DFT results

| compound | symmetry | system | method | WF [eV] |
|---|---|---|---|---|
| ErRhSn | P-62m | (11-20) surface, top layer Er, then 3 Rh | r2SCAN | 3.64 |
| CsCl-type LiHg | Pm-3m | (100) surface, ending in Hg over Li | r2SCAN | 3.96 |
| Sb$_3$Se$_4$ | R-3m | (10-11) surface, top layer Se, then Sb, Se and Sb | r2SCAN+rVV10 | 4.45 |
| ScVPt2Sn2 | Pmn21 | (011) surface, ending in Sc over Pt | r2SCAN | 3.55 |
| TaRu$_3$ | P-6m2 | (10-11) surface, top layer Ru, then Ru and Ta | r2SCAN | 4.78 |
| Ti$_8$Al$_4$CN$_3$ | P-3m1 | (0001) surface, top layer Al, then Ti, N, Ti, Al, Ti, N, Ti, Al and Ti | r2SCAN | 4.00 |
| MgRu$_2$Ga$_2$ | P4/mbm | (100) surface, top layer Ga, then Ru | r2SCAN | 4.50 |
| La$_2$Co$_3$NiP$_4$ | P-4m2 | (101) surface, top layer CoP, then Co | r2SCAN | 4.77 |
| BaPtGa | P2$_1$3 | (111) surface, top layer 3 Ba, then 3 Pt | r2SCAN | 2.17 |
| La$_5$Si$_4$ | P4$_1$2$_1$2 | (001) surface, top layer La, then Si | r2SCAN | 2.59 |
| C15 LaRh2 | Fd-3m | (110) surface, ending in half a plane of Rh over LaRh | r2SCAN | 3.49 |
| Ge$_5$AsTe$_4$ | I4/mmm | (101) surface, top layer a half layer of Ge, then Te, Ge, Te, Ge and As | r2SCAN+rVV10 | 4.73 |